Calculated properties

## Li2O (space group I41/amd)
r2SCAN meta-GGA results
net spin moment: 0.00 μ_B/atom

## Ca12Se3F20 (space group C2)
a learned potential, harmonic, on a structure that the potential relaxed and DFT didn't results
frequency of the softest zone-centre optic mode with a machine-learning interatomic potential (negative when imaginary): 41 1/cm
maximum phonon frequency at Γ from a machine-learned interatomic potential (no NAC): 455 1/cm
phonon ω_min over cell-doubling q (ML potential, < 0 if imaginary): 7 1/cm
largest imaginary phonon frequency from a machine-learning potential (given as negative, 0 if none): 0 1/cm
maximum phonon frequency (machine-learning potential): 457 1/cm
average phonon frequency from a machine-learning interatomic potential: 242 1/cm

## Zn6Sn3P8 (space group P-4m2)
r2SCAN meta-GGA results
net spin moment: 0.00 μ_B/atom

## γ-Y₂Si₂O₇
r2SCAN meta-GGA results
degree of cancellation of the positive thermal expansivity contribution by negative-γ phonon modes at T = 300 K (r2SCAN meta-GGA): 52 %
orientationally averaged coefficient of linear thermal expansion αL at 300 K from fully quasiharmonic r²SCAN calculations: 1.6 ppm/°C
experimental value: linear thermal expansion coefficient = 4 10⁻⁶/K (γ, approximate)

## hexagonal Au2 Bi3 (space group P6₃/mmc), (101̄0) slab
r2SCAN+rVV10 results
workfunction: 4.01 eV

## tetragonal Nb1 O4 Ti1 (space group I4₁md)
r2SCAN meta-GGA results
shear modulus G: 99 GPa
modulus of elasticity in tension: 259 GPa

## monoclinic Hg1 Li1 Nb1 O6 Ti1 (space group Pc)
HSE06 hybrid DFT results
static εr: 83.2

## tetragonal As1 Ga1 Ir1 O3 Sr2 (space group P4/nmm)
r2SCAN meta-GGA results
net spin moment: 0.00 μ_B/atom

## monoclinic As1 Au2 Sb1 Te2 (space group Cc)
r2SCAN+rVV10 results
calculated electronic band gap: 0.33 eV

## orthorhombic Mg2 Nb11 Sb3 (space group Pmm2)
r2SCAN+rVV10 results
shear modulus G: 55 GPa
modulus of elasticity in tension: 148 GPa

## cubic Ca7 Mg1 Pd1 (space group F4̄3m)
r2SCAN, for the best-conducting or the mean polarisation results
energy of the first plasmon for the polarisation of highest conductivity or averaged over polarisations: 8.83 eV

## orthorhombic B1 Ni1 Ti1 (space group Cmcm)
r2SCAN meta-GGA results
orientationally averaged coefficient of linear thermal expansion αL at 300 K from fully quasiharmonic r²SCAN calculations: 8.4 ppm/°C
degree of cancellation of the positive thermal expansivity contribution by negative-γ phonon modes at T = 300 K (r2SCAN meta-GGA): 0.00 %

## rhombohedral C1 Mg1 N2 (space group R3̄m)
r2SCAN+rVV10 results
crystal density: 2.50 g/cm^3
formation energy with respect to competing phases: -325 meV atom⁻¹
E_coh per atom: 5.57 eV atom⁻¹

## tetragonal Ag2 Au3 Pd3 (space group I4̄m2), (112) slab
r2SCAN meta-GGA results
workfunction: 4.87 eV

## RaZrS3 (space group Pnma), (100) surface
r2SCAN+rVV10 results
IP: 6.02 eV

## orthorhombic Ag1 Ga1 Te2 (space group Pna2₁)
HSE06 hybrid DFT results
formation energy from the elements: -0.40 eV atom⁻¹
experimental value: Ag1 Ga1 Te2 (I-42d): formation enthalpy = -119.6 kJ/mol (298 K, EMF)